At the LC-ωPBE-D3(BJ)/SMD//B3LYP-D4 level, HF attack on SiH3-Cl with Si–Cl cleavage in water (microsolvated by 3 extra waters, 1 mol/L etchant, associative route) (remark: this method missed its lab check; no saddle was found, so a constrained structure stands in for it) shows a ΔG‡(TS2) with respect to the separated reactants for Si–Cl bond scission at 25 °C of 17.7 kJ mol⁻¹.
At the PBEsol level, the band of the symmetric N-H stretch of NH2 bonded to N and Rh (one mode per cell) at the reacting site after the step N2H4 → NHNH2* + H* (N2H4 dissociates at a bond to H) on clean (111) surface of rhodium (cell area 1.0 nm²) (remark: the product may have lower forms) shows an average interatomic distance in the bonds that stretch of 1.031 Å.
According to r2SCAN+rVV10, the band of the Ge-H stretch of GeH bonded to three Ge (one mode per cell) at the reacting site after the step AsH3(g) → AsH2* + H* (at the two atoms of one dimer (bare Ge and bare Ge)) on clean Ge(001)-(2×1) surface (cell area 2.6 nm²) (remark: not checked against measurements; the product may have lower forms) has an IR intensity per cell with the field normal to the surface of 20 km/mol.
At the r2SCAN level, a complex of a lithium interstitial and carbon on the oxygen site in quartz (SiO2) in P3_221 (overall spin moment 1 μB when the defect charge is +2, 2 μB when it is +1, metastable arrangement when it is +2) (remark: one charge is never the lowest (negative U); it has rearranged away from the named sites; the pair isn't bound at some charges; one vibration describes it poorly; such values missed their lab check) shows an energy of the effective phonon mode at charge +2, 1D configuration coordinate for the +2/+1 transition of 25 meV, a S_HR in charge state +1, from the geometry of charge state +2 of 24, an energy of the effective phonon mode at charge +1, 1D configuration coordinate for the +2/+1 transition of 29 meV and a spectral width of the emission at T = 0 K (e⁻ capture, initial q = +2) of 0.52 eV.
According to r2SCAN+rVV10, H-terminated 4H-SiC(000-1) (one H per top C) with 9.2 H per nm² replaced by Cl (0.98 nm² surface cell) (remark: a rebuilt layer, which a real surface needn't reach; on the hexagonally stacked one of this polytype's two terraces) has a total number of ruptured back bonds in the cell of 27.
At the r2SCAN on HSE06 geometries level, a complex of fluorine on the oxygen site and aluminum on the silicon site in zircon-type HfSiO4 (charge -1, spin 1/2, about Cs symmetry, nucleus: O with 1 Si at 1.60 Å and 2 Hf at 2.14 to 2.18 Å, 2.14 Å from the atom with the most spin) (remark: this charge is never the stable one; the sign means little, as η is near 1) shows an electric quadrupole interaction constant eQV_zz/h of O-17 of 2.57 MHz.
At the LAK on r2SCAN geometries level, an In atom (bonded to 7 O; 3.67 Å from the defect) at interstitial H (charge -1; as H on metal; nearest metals In at 1.8 Å, In at 1.9 Å, Zn at 2.7 Å, Zn at 3.0 Å and In at 3.2 Å) in amorphous mixed oxide of indium, gallium and zinc in the atomic proportions 2:1:1 (remark: such values missed their lab check, which had only other elements; a learned potential made the glass; usually not the lowest form at this charge) shows a ¹¹⁵In C_Q of 238 MHz.
According to RPBE//rev-vdW-DF2, adsorbed NbI5 on Si-terminated NbSi2(10-12) carrying 7.8 pre-adsorbed Cl per nm² (surface cell area 1.53 nm²) (remark: the same calculation in rev-vdW-DF2 missed its lab check on clean surfaces; the surface itself rearranges; the layer rearranges into a lower form than its reference; an adsorbed state may be short-lived; it may split as it lands; the layer has a lower arrangement that the search missed) has an adsorption energy (negative values indicate binding) of 0.40 eV.
According to HSE06, scandium on the hafnium site in monoclinic HfO2 (charge +1, spin 1, about C1 symmetry, nucleus: O with 1 Sc at 2.16 Å and 2 Hf at 2.16 to 2.23 Å, with the most spin) (remark: a lower, rearranged state exists) has a site-projected net spin of p character (PAW sphere) of 0.657 electrons.
According to r2SCAN+rVV10, a short-circuited capacitor of tetragonal P4mm BaTiO3(001) with VN(001) electrodes (16 cation planes thick, ending in TiO2 below and BaO above, rock-salt VN strained to fit the film, abrupt single-domain model, polarized toward the top interface, planes counted from the interface that the polarization points away from) (remark: not checked against measurements) has a DOS at the Fermi level in cation layer 1 of 0.62 per eV per cation, a DOS at the Fermi level in cation layer 2 of 0.011 per eV per cation, a DOS at the Fermi level in cation layer 3 of 0.18 per eV per cation, a DOS at the Fermi level in cation layer 4 of 0.0019 per eV per cation, a DOS at the Fermi level in cation layer 5 of 0.10 per eV per cation and a DOS at the Fermi level in cation layer 6 of 0.0011 per eV per cation.
According to ωB97X-D3(BJ), the transition state of the gas-phase protolysis Ru(dmpd)2 + HI → Ru(dmpd)I + Hdmpd (singlet path, step 1 of 2; Hdmpd: 2,4-dimethyl-1,3-pentadiene, dmpd: 2,4-dimethylpentadienyl) has a r(Ru–C) of the scissile bond of 2.18 Å, a Mayer bond order for the ruthenium–carbon bond that undergoes cleavage in the reaction of 2.65, a r(H–I) of the scissile bond of 2.23 Å, a Mayer bond order for the hydrogen–iodine bond that undergoes cleavage in the reaction of 0.40, a Ru-I bond distance (bond that forms during the reaction) of 3.90 Å and a ruthenium-iodine bond order from Mayer analysis for the bond that the reaction forms of 0.09.
At the RPBE//r2SCAN+rVV10 level, the etch step (*N)2(*NH)Si(CF3) + HF(g) → (*N)2(*NH)SiF + CHF3(g) (HF replacing CF3) on NH2/NH-terminated β-Si3N4(0001) (6.0 NH2/nm², 6.0 NH/nm²) (1.50 nm² surface cell) (remark: r2SCAN+rVV10 missed its lab check on barriers; a higher saddle may lie on the way; a lower path may exist) shows a ΔE‡ relative to the adsorbed reactants of 2.24 eV, a transition-state energy minus the sum of the isolated reactant energies of 1.91 eV and a transition-state energy relative to the adsorbed products of 3.95 eV.